Relaxed structures from a DFT study of CHCHCHCHCCHCH adsorbed on Ni/Si-terminated NiSi(010) (axes b < a < c)

They can include metastable forms and reference structures, such as a clean host or a free molecule. Learned potentials proposed many of the starting structures, and made any amorphous part.

A slab (C7H6Ni40Si40), relaxed in rev-vdW-DF2 with the first 32 atoms held:
93
Lattice="11.2008 0 0 -5.6004 10.3126 0 0 0 22.5" pbc="T T F"
Ni 1.742 0.04 6
Ni 7.342 0.04 6
Si -0.473 0.931 6
Si 5.128 0.931 6
Ni 1.058 2.618 6
Ni 6.659 2.618 6
Si 3.273 3.509 6
Si 8.873 3.509 6
Ni 1.742 5.196 6
Ni 7.343 5.196 6
Si -0.473 6.087 6
Si 5.128 6.087 6
Ni 1.058 7.774 6
Ni 6.659 7.774 6
Si -2.328 8.666 6
Si 3.273 8.666 6
Si 2.328 1.647 7.682
Si 7.928 1.647 7.682
Ni -1.058 2.538 7.682
Ni 4.542 2.538 7.682
Si 0.473 4.225 7.682
Si 6.073 4.225 7.682
Ni -1.742 5.117 7.682
Ni 3.858 5.117 7.682
Si -3.273 6.803 7.682
Si 2.328 6.803 7.682
Ni -1.058 7.695 7.682
Ni 4.542 7.695 7.682
Si 0.473 9.382 7.682
Si 6.073 9.382 7.682
Ni -1.742 10.273 7.682
Ni 3.858 10.273 7.682
Si -0.468 0.936 9.342
Si 3.241 3.515 9.325
Ni 7.369 5.206 9.35
Si 5.179 6.099 9.306
Ni 1.029 7.787 9.347
Si 3.238 8.691 9.313
Ni 1.755 0.04 9.375
Ni 7.337 0.059 9.358
Si 5.133 0.914 9.364
Ni 1.049 2.629 9.355
Ni 6.674 2.622 9.386
Si 8.875 3.503 9.357
Ni 1.714 5.205 9.377
Si -0.494 6.096 9.365
Ni 6.688 7.799 9.378
Si -2.303 8.666 9.375
Ni 3.868 5.138 10.933
Ni 4.525 7.698 10.912
Si 2.41 1.638 10.983
Ni -1.079 2.498 11.037
Ni 4.552 2.546 10.963
Si 0.386 4.227 11.043
Si 6.029 4.27 10.988
Si 2.359 6.822 10.972
Si 0.455 9.36 11.04
Si 6.006 9.415 11.01
Ni 3.873 10.267 11.027
Si 7.971 1.643 11.064
Ni -1.746 5.102 11.053
Si -3.225 6.811 11.062
Ni -1.078 7.678 11.104
Ni -1.705 10.243 11.102
Ni 1.719 0.09 12.473
Ni 7.353 0.051 12.545
Ni 1.144 2.651 12.465
Ni 6.636 2.706 12.491
Ni 1.744 5.237 12.464
Ni 7.253 5.265 12.546
Ni 1.104 7.778 12.519
Ni 6.611 7.836 12.467
Si 5.244 0.949 12.639
Si 3.249 3.539 12.608
Si 5.122 6.12 12.634
Si 3.213 8.602 12.605
Si -0.395 0.952 12.735
Si 8.775 3.55 12.676
Si -0.444 6.104 12.752
Si -2.406 8.662 12.774
H -0.32 3.52 13.885
C -1.348 3.493 14.329
C 10.009 1.009 14.444
C -1.309 5.978 14.449
C -1.914 8.405 14.56
H 9.832 0.08 14.994
C 9.64 2.186 15.002
C -1.602 4.768 15.021
C -1.587 7.225 15.147
H -2.109 9.259 15.221
H 9.121 2.199 15.97
H -2.098 4.739 16.002
H -1.554 7.177 16.245

A slab (C7H6Ni40Si40), relaxed in rev-vdW-DF2 with the first 32 atoms held:
93
Lattice="11.2008 0 0 -5.6004 10.3126 0 0 0 22.5" pbc="T T F"
Ni 1.742 0.04 6
Ni 7.342 0.04 6
Si -0.473 0.931 6
Si 5.128 0.931 6
Ni 1.058 2.618 6
Ni 6.659 2.618 6
Si 3.273 3.509 6
Si 8.873 3.509 6
Ni 1.742 5.196 6
Ni 7.343 5.196 6
Si -0.473 6.087 6
Si 5.128 6.087 6
Ni 1.058 7.774 6
Ni 6.659 7.774 6
Si -2.328 8.666 6
Si 3.273 8.666 6
Si 2.328 1.647 7.682
Si 7.928 1.647 7.682
Ni -1.058 2.538 7.682
Ni 4.542 2.538 7.682
Si 0.473 4.225 7.682
Si 6.073 4.225 7.682
Ni -1.742 5.117 7.682
Ni 3.858 5.117 7.682
Si -3.273 6.803 7.682
Si 2.328 6.803 7.682
Ni -1.058 7.695 7.682
Ni 4.542 7.695 7.682
Si 0.473 9.382 7.682
Si 6.073 9.382 7.682
Ni -1.742 10.273 7.682
Ni 3.858 10.273 7.682
Si 5.168 0.921 9.312
Ni 1.02 2.616 9.325
Si 3.21 3.529 9.285
Si 5.129 6.112 9.343
Si 3.265 8.675 9.348
Ni 1.714 0.049 9.406
Ni 7.36 0.054 9.358
Si -0.492 0.919 9.368
Ni 6.695 2.631 9.375
Si 8.902 3.512 9.372
Ni 1.729 5.221 9.356
Ni 7.371 5.201 9.355
Si -0.484 6.085 9.37
Ni 1.053 7.786 9.394
Ni 6.657 7.793 9.368
Si -2.345 8.662 9.355
Ni 4.525 2.545 10.847
Si 2.313 1.732 11.029
Si 0.48 4.17 11
Si 6.016 4.253 10.959
Ni 3.848 5.103 10.995
Si -3.229 6.777 11.018
Ni 4.511 7.703 11.021
Si 0.394 9.412 10.992
Ni -1.755 10.307 10.976
Si 7.985 1.652 11.073
Ni -1.058 2.5 11.08
Ni -1.684 5.071 11.122
Si 2.355 6.799 11.066
Ni -1.087 7.678 11.053
Si 6.018 9.399 11.091
Ni 3.874 10.264 11.087
Ni 1.78 0.12 12.508
Ni 7.201 0.116 12.53
Ni 6.588 2.682 12.453
Ni 7.3 5.214 12.493
Ni 1.019 7.835 12.476
Ni 6.671 7.779 12.517
Si 3.346 3.396 12.641
Ni 1.817 5.136 12.562
Si 5.208 6.054 12.613
Si -2.435 8.677 12.636
Si 5.061 1.018 12.655
Si 8.759 3.498 12.745
Si -0.366 6.05 12.712
Si 3.135 8.697 12.678
Si -0.346 0.957 12.793
Ni 1.098 2.74 12.758
C 0.374 4.922 14.013
C -0.027 3.553 14.306
C 9.923 0.753 14.43
C -1.52 3.249 14.438
C 3.776 8.626 14.43
H 1.025 5.387 14.775
C 9.453 1.889 15.004
H 3.685 7.699 15.007
H 0.543 3.099 15.137
H -1.974 4.005 15.108
C 4.147 9.759 15.069
H 8.87 1.82 15.932
H 4.337 9.726 16.152

A slab (C7H6Ni40Si40), relaxed in rev-vdW-DF2 with the first 32 atoms held:
93
Lattice="11.2008 0 0 -5.6004 10.3126 0 0 0 22.5" pbc="T T F"
Ni 1.742 0.04 6
Ni 7.342 0.04 6
Si -0.473 0.931 6
Si 5.128 0.931 6
Ni 1.058 2.618 6
Ni 6.659 2.618 6
Si 3.273 3.509 6
Si 8.873 3.509 6
Ni 1.742 5.196 6
Ni 7.343 5.196 6
Si -0.473 6.087 6
Si 5.128 6.087 6
Ni 1.058 7.774 6
Ni 6.659 7.774 6
Si -2.328 8.666 6
Si 3.273 8.666 6
Si 2.328 1.647 7.682
Si 7.928 1.647 7.682
Ni -1.058 2.538 7.682
Ni 4.542 2.538 7.682
Si 0.473 4.225 7.682
Si 6.073 4.225 7.682
Ni -1.742 5.117 7.682
Ni 3.858 5.117 7.682
Si -3.273 6.803 7.682
Si 2.328 6.803 7.682
Ni -1.058 7.695 7.682
Ni 4.542 7.695 7.682
Si 0.473 9.382 7.682
Si 6.073 9.382 7.682
Ni -1.742 10.273 7.682
Ni 3.858 10.273 7.682
Si 5.163 0.934 9.319
Ni 1.032 2.625 9.348
Si 3.233 3.529 9.314
Si 5.134 6.095 9.332
Ni 6.644 7.792 9.331
Si -2.363 8.67 9.333
Ni 1.719 0.041 9.395
Ni 7.366 0.044 9.354
Si -0.475 0.917 9.364
Ni 6.688 2.626 9.375
Si 8.893 3.519 9.371
Ni 1.736 5.218 9.355
Ni 7.356 5.214 9.377
Si -0.475 6.089 9.366
Ni 1.066 7.788 9.387
Si 3.276 8.659 9.351
Ni 4.515 2.539 10.93
Si 8.007 1.632 11.049
Si 2.351 1.667 10.994
Si 0.445 4.213 11.024
Si 6.005 4.229 10.966
Ni 3.854 5.109 11.02
Si -3.268 6.869 11.044
Ni -1.079 7.72 10.992
Ni 4.537 7.651 11.03
Si 0.426 9.424 11.002
Ni -1.736 10.294 10.974
Ni -1.06 2.515 11.071
Ni -1.71 5.13 11.079
Si 2.365 6.808 11.052
Si 6.057 9.316 11.107
Ni 3.892 10.229 11.054
Ni 6.648 2.673 12.446
Ni 7.347 5.195 12.387
Ni 1.754 0.112 12.523
Ni 7.277 0.102 12.54
Ni 1.105 2.654 12.526
Ni 1.755 5.206 12.533
Ni 1.048 7.856 12.487
Si 5.149 0.977 12.646
Si 5.215 6.03 12.618
Si -0.343 6.104 12.62
Si -2.383 8.701 12.634
Si -0.417 0.943 12.72
Si 3.232 3.458 12.661
Si 8.841 3.515 12.739
Si 3.204 8.683 12.676
Ni 6.709 7.819 12.776
C 5.683 6.737 14.271
C 9.915 0.883 14.412
C 4.035 8.666 14.434
C -1.776 3.327 14.508
C 5.413 8.069 14.593
H 6.426 6.191 14.866
H 3.358 7.993 14.995
C 3.882 10.046 14.993
C 9.757 2.159 15.109
H -1.896 4.212 15.147
H 6.034 8.555 15.358
H 3.365 10.12 15.96
H 9.885 2.136 16.2

A slab (C7H6Ni40Si40), relaxed in rev-vdW-DF2 with the first 32 atoms held:
93
Lattice="11.2008 0 0 -5.6004 10.3126 0 0 0 22.5" pbc="T T F"
Ni 1.742 0.04 6
Ni 7.342 0.04 6
Si -0.473 0.931 6
Si 5.128 0.931 6
Ni 1.058 2.618 6
Ni 6.659 2.618 6
Si 3.273 3.509 6
Si 8.873 3.509 6
Ni 1.742 5.196 6
Ni 7.343 5.196 6
Si -0.473 6.087 6
Si 5.128 6.087 6
Ni 1.058 7.774 6
Ni 6.659 7.774 6
Si -2.328 8.666 6
Si 3.273 8.666 6
Si 2.328 1.647 7.682
Si 7.928 1.647 7.682
Ni -1.058 2.538 7.682
Ni 4.542 2.538 7.682
Si 0.473 4.225 7.682
Si 6.073 4.225 7.682
Ni -1.742 5.117 7.682
Ni 3.858 5.117 7.682
Si -3.273 6.803 7.682
Si 2.328 6.803 7.682
Ni -1.058 7.695 7.682
Ni 4.542 7.695 7.682
Si 0.473 9.382 7.682
Si 6.073 9.382 7.682
Ni -1.742 10.273 7.682
Ni 3.858 10.273 7.682
Ni 7.337 0.058 9.335
Si 3.233 3.495 9.319
Ni 7.373 5.182 9.336
Si -0.447 6.12 9.324
Si 5.183 6.085 9.298
Si 3.254 8.675 9.311
Ni 1.735 0.077 9.416
Si 5.128 0.923 9.36
Si -0.473 0.956 9.352
Ni 1.041 2.629 9.354
Ni 6.663 2.613 9.381
Si 8.869 3.454 9.357
Ni 1.732 5.193 9.365
Ni 1.05 7.815 9.408
Ni 6.674 7.797 9.356
Si -2.325 8.697 9.382
Ni -1.712 5.09 10.891
Ni 3.911 5.086 10.931
Ni 4.518 2.555 10.97
Si 6.061 4.228 10.994
Si -3.243 6.762 11.019
Si 2.41 6.783 10.969
Ni 4.572 7.662 10.956
Si 6.03 9.381 11.041
Ni 3.855 10.253 10.979
Ni 3.867 0.034 11.097
Si 7.924 1.601 11.08
Si 2.263 1.736 11.132
Ni -1.12 2.533 11.116
Si 0.466 4.146 11.061
Ni -1.097 7.721 11.083
Si 0.458 9.484 11.083
Ni 1.069 7.801 12.404
Ni 1.843 5.227 12.454
Ni 6.633 7.764 12.519
Si 3.242 8.583 12.514
Ni 1.677 0.096 12.551
Ni 6.715 2.731 12.555
Ni 7.301 5.196 12.551
Si -0.341 6.067 12.554
Si -2.49 8.678 12.626
Si -0.459 0.892 12.693
Si 5.2 1.059 12.72
Si 3.259 3.474 12.694
Si 5.152 6.036 12.662
Ni 7.343 0.1 12.8
Ni 0.989 2.73 12.868
Si 8.984 3.589 12.992
C -1.078 4.971 13.899
C 9.46 1.009 14.098
C 2.751 9.088 14.203
C 9.567 2.386 14.532
C 0.051 4.167 14.468
C 8.527 0.118 14.64
C -0.2 2.826 14.719
H -1.677 5.488 14.672
H 0.929 4.667 14.893
H 2.213 8.403 14.866
H 0.452 2.243 15.38
H 8.921 2.658 15.391
H 7.961 0.457 15.52
